| compound | space group | case | method | result |
|---|---|---|---|---|
| θ-Al2Cu | - | Zr-for-Al substitution (Zr_Al), 25% Zr | GGA-PBEsol | DOS near EF (about ±0.4 eV) 0.515 states/eV per atom |
| HfMo2CrN4 | Pm | - | BEEF-vdW | DOS near EF (about ±0.4 eV) 0.364 states/eV per atom; spin polarization ratio near the Fermi energy -1.65 %; largest local magnetic moment (spin contribution) 2.314 μ_B |